BaO2 in Pnma / PBEsol / median energy of optical transitions: 9.178 eV
MoWRh4 in P-1 / WC / D(E) averaged from about 0.4 eV below to about 0.4 eV above EF: 0.763 states/eV per atom
Na5Co2S4Br in Imm2 / r²SCAN / cell length a: 9.078 Å / b: 9.080 Å / c: 6.223 Å
fluorite-type RaF2, (311) surface plane, 9.5 Å film / r²SCAN / surface energy σ: 0.72 J/m^2
Li2AuSn2 in I4_1/amd, (001) surface plane, 19.6 Å film / r²SCAN / surface energy σ: 0.99 J/m^2
Ta2Nb5Rh in I4/mmm, neutral vacant tantalum site, 32-atom cell / SCAN+rVV10 / D(E) averaged from about 0.4 eV below to about 0.4 eV above EF: 0.873 states/eV per atom
Sr2MnO3F in P4/nmm, strontium-site potassium (next to 5 F and 4 O), 12.5% K / PBEsol+DMFT (remark: not the ground state) / largest long-lived d-shell local moment in the paramagnetic state: 3.849 μ_B / largest instantaneous d-shell moment m_inst: 3.936 μ_B
TiTa3Nb2C3 in P3m1, neutral vacant titanium site, 36-atom cell / PBEsol / D(E) averaged from about 0.4 eV below to about 0.4 eV above EF: 0.515 states/eV per atom
BaLaPt8B2 in P6/mmm, neutral carbon interstitial, 36-atom cell, from the pure elements / r²SCAN / E_f: 2.82 eV
InSn3Bi in P21/m, (010) surface, 6.0 Å film / MS-PBEl (remark: doubtful: it includes the strain energy of another functional's geometry) / surface energy σ: 0.37 J/m^2
InAl3P2As2 in Cm / PBEsol / formation energy from the elements: -0.42 eV/atom
CoCr2Te4, (001) film, about 12 Å thick (on the ordered crystal's own axes), with Se for the outermost Te / HSE06 / work function Φ: 4.96 eV
La2Te5 in P2_1/m, tellurium-site chlorine (site 5 of 5), 1 in 20 / vdW-DF-cx (remark: doubtful: it includes the strain energy of another functional's geometry) / substitution energy: -0.52 eV
ZrTiN in C2/m / PET-OMat-S (machine-learned potential) / mean atomic volume: 14.5 A^3/atom
Pd5Ni in P4/mmm / r²SCAN / cell length a: 2.756 Å / c: 11.30 Å / ρ_calc: 11.44 g cm⁻³ / avg. NN distance rNN: 2.663 Å / shortest interatomic distance d_min: 2.570 Å
BeCdHgTe3 in Cm, (010) surface plane, 8.7 Å film / HSE06 / surface energy σ: 0.18 J/m^2